Calculated properties

With HSE06 hybrid DFT, we obtain for Fe on Al's site in wurtzite AlN in P63mc (charge 0, spin 5/2, about C3v symmetry, nucleus: Al with 4 N at 1.89 to 1.90 Å, 4.97 Å from the atom with the most spin) (remark: the isotropic part lacks core polarization) an isotropic hyperfine parameter a for ²⁷Al of 0.27 MHz and a ²⁷Al dipolar hyperfine coupling b (A∥ = a_iso + 2b) of 0.20 MHz.
With PBEsol on HSE06 geometries, we obtain for C on O's site next to interstitial Cu in alpha-Al2O3 in R-3c (charge +1, spin 1, about C1 symmetry, nucleus: Al with 5 O at 1.84 to 2.04 Å and 1 C at 2.02 Å, 2.02 Å from the atom with the most spin) (remark: the isotropic part lacks core polarization) an isotropic hyperfine parameter a for ²⁷Al of 23.2 MHz and a ²⁷Al dipolar hyperfine coupling b (A∥ = a_iso + 2b) of 3.31 MHz.
Calculations on Al on Ge's site next to Ga on Ge's site in rutile GeO2 in P42/mnm (charge -1, spin 1/2, about Cs symmetry, nucleus: Al with 6 O at 1.84 to 1.98 Å, part of the defect, 1.98 Å from the atom with the most spin) with DD-PBE0 on HSE06 geometries (remark: the isotropic part lacks core polarization) yield an isotropic hyperfine parameter a for ²⁷Al of -13.7 MHz and a ²⁷Al dipolar hyperfine coupling b (A∥ = a_iso + 2b) of 1.02 MHz.
Calculations on aluminum replacing hafnium next to fluorine replacing oxygen in ferroelectric orthorhombic HfO₂ (charge +1, spin 1/2, on the O site with 3 Hf at a mean 2.10 Å, about C1 symmetry, nucleus: Al with 5 O at 1.88 to 1.98 Å, part of the defect, 1.89 Å from the atom with the most spin) with PBEsol on HSE06 geometries (remark: a lower, rearranged state exists; the electron may be partly the host's own; the isotropic part lacks core polarization) yield an isotropic hyperfine parameter a for ²⁷Al of -27.5 MHz and a ²⁷Al dipolar hyperfine coupling b (A∥ = a_iso + 2b) of 0.69 MHz.
Calculations on Ag on Zn's site next to Al on Zn's site in wurtzite ZnO in P63mc (charge +1, spin 1/2, about C1 symmetry, nucleus: Al with 4 O at 1.75 to 1.79 Å, part of the defect, 3.46 Å from the atom with the most spin) with DD-PBE0 on HSE06 geometries (remark: the isotropic part lacks core polarization) yield an isotropic hyperfine parameter a for ²⁷Al of -0.01 MHz and a ²⁷Al dipolar hyperfine coupling b (A∥ = a_iso + 2b) of 0.30 MHz.